First-principles data

| crystal | space group | case | method | remark | result |
|---|---|---|---|---|---|
| wurtzite aluminium nitride | - | pair made of a Be-on-Al substitution and a S-on-N substitution, in its lowest form at each charge | DFT-HSE06 | not checked against measurements | ΔEf (q = +1, EF = E_VBM) at a hydrostatic volume change ΔV/V0 = -1.5% 189 meV; ΔEf (q = +1, EF = E_VBM) at a hydrostatic volume change ΔV/V0 = +1.5% -191 meV; change in defect formation energy at -2% biaxial strain in the (001) plane for charge state +1, with the Fermi level at the VBM 214 meV; change in defect formation energy at +2% biaxial strain in the (001) plane for charge state +1, with the Fermi level at the VBM -195 meV; ΔE_form (-1% strain, uniaxial stress ∥ [100], q = +1, EF at VBM, most stable orientation) 9 meV; ΔE_form (+1% strain, uniaxial stress ∥ [100], q = +1, EF at VBM, most stable orientation) -45 meV |
| HfZrO4 (hafnium zirconate) | Pc, #7 | pair made of a Ga-on-Hf substitution and an Y-on-Zr substitution, polar orthorhombic phase, Hf and Zr in alternate (001) planes, charge -1, spin 1/2, about C1 symmetry, nucleus: O with 2 Hf at 2.03 to 2.23 Å and 1 Zr at 2.18 Å, 2.51 Å from the atom with the most spin | r2SCAN on HSE06 geometries | this charge is never the stable one; the sign means little, as η is near 1 | ¹⁷O NQCC 1.90 MHz |
| Hf | P63/mmc | Rh on Hf's site | DFT-r2SCAN | not checked against measurements | heat of solution of Rh from bulk rhodium -0.49 eV |
| reaction AlH2(Cp)* → AlH(Cp)* + H* on Al/Cu-terminated η2-CuAl(001) (axes b < c < a) | - | - | optB88-vdW//rev-vdW-DF2 | this method puts whole depositions too far uphill | ΔE of reaction with adsorbates at infinite separation 0.17 eV |
| (110) surface of aluminum, initially bare, with 6.7 chlorine atoms added per square nanometer | - | recoil ejection of Al from the surface, kick along the outward normal to the Al atom, which has 7 Al-Al and 2 Al-Cl bonds to the surface and lies 2.08 Å below the highest atom, 0.90 nm² cell at 0 K | r2SCAN molecular dynamics | this method missed its lab check on differences between elements' cohesive energies; it passes close to another atom; from the kinematics of one elastic head-on hit from behind, so not a sputtering threshold | minimum incident He ion energy to reach the recoil threshold 17.8 eV; minimum incident Ne ion energy to reach the recoil threshold 8.18 eV; minimum incident Ar ion energy to reach the recoil threshold 8.32 eV; minimum incident Kr ion energy to reach the recoil threshold 10.9 eV; minimum incident Xe ion energy to reach the recoil threshold 14.2 eV; electron beam energy at the knock-on threshold 90.5 keV |
| 2H polytype of WS2 (P63/mmc) with tellurium replacing 6.25% of the sulfur (2.3×10²¹ dopant atoms per cm³) | - | bulk layered crystal, periodic array of neutral dopants, at the undoped r2SCAN+rVV10 lattice, no spin-orbit coupling | LAK on r2SCAN+rVV10 geometries | the same calculation in HSE06 missed its lab check; other states lie between the host-like edges | calculated shift in bandgap energy from the undoped to the doped crystal (host-like band edges) -0.106 eV |
| InP (space group F-43m) doped with 6.1×10²⁰ cm⁻³ Ti occupying 3.12% of the In sublattice | - | periodic array of neutral dopants, at the undoped r2SCAN+rVV10 lattice, a competing form, site symmetry -43m | DFT-r2SCAN | not checked against measurements | relative energy ΔE with respect to the lowest-energy configuration of site symmetry -42m 0.10 eV; mean NN distance dNN of Ti 2.450 Å; Ti off-center displacement 0.00 Å; supercell magnetic moment per dopant atom 1 μ_B |
| N_O-H complex near the a-Al2O3/a-In3GaZn2O8 interface | - | 6.9 Å into the amorphous In3GaZn2O8 from interface 1 | DFT-r2SCAN | one site in one model; includes a wider rearrangement of the stack; not checked against measurements | binding energy Eb referenced to an isolated H atom, positive for a bound state, with the defect charge unchanged at +3 3.28 eV; binding energy Eb referenced to an isolated H atom, positive for a bound state, with the defect charge unchanged at +1 4.21 eV |
| elementary step CH3CH* → CH2CH* + H* on the Al/Cu-terminated θ-CuAl2(101) surface | - | - | r2SCAN+rVV10//rev-vdW-DF2 | not checked against measurements | ΔE of reaction with adsorbates at infinite separation -0.13 eV |
| reaction Co(iPr-amd)2* → Co(CH3CH(CH2)NC(CH3)NCH(CH3)CH3)(iPr-amd)* + H* on Co/Si-terminated CoSi(100) precovered with 3.8 I per nm² | - | 1.56 nm² cell, iPr-amd: N,N'-diisopropylacetamidinate | harmonic transition-state theory on optB88-vdW//rev-vdW-DF2 | the same calculation in rev-vdW-DF2 missed its lab check on clean surfaces' barriers; the barrier may be too high, as the path starts above the reactants' lowest state; the search may have missed a lower arrangement of the layer; may be too fast, as any rise to the separated fragments isn't counted | lg(k_fwd/s⁻¹) at 200 °C 2.5; lg(k_fwd/s⁻¹) at 300 °C 4.2; lg(k_fwd/s⁻¹) at 400 °C 5.3 |
| amorphous In-Ga oxide (In:Ga = 1:2) | - | O atom (bonded to 2 In and 2 Ga; 2.85 Å from the defect) at interstitial H (charge -1; as H on metal; nearest metals Ga at 1.7 Å, Ga at 1.9 Å, In at 3.3 Å, Ga at 3.4 Å and Ga at 3.4 Å) | LAK on r2SCAN geometries | such values missed their lab check; a learned potential made the glass; usually not the lowest form at this charge | ¹⁷O QCC (C_Q) -2.97 MHz |
| amorphous In-Ga oxide (In:Ga = 1:1) | - | Ga atom (bonded to 6 O; 2.78 Å from the defect) at interstitial H (charge -1; as a hydroxyl; nearest metals Ga at 2.4 Å, In at 2.5 Å, In at 2.6 Å, Ga at 2.6 Å and Ga at 2.8 Å) | HSE06 on r2SCAN geometries | such values missed their lab check; a learned potential made the glass; it may ionize in a larger cell; metals trap two of the electrons, and in HSE06 such forms are almost never as stable as charge +1; includes a lasting rearrangement of the glass | quadrupole interaction constant C_Q of the ⁷¹Ga nucleus -17.0 MHz |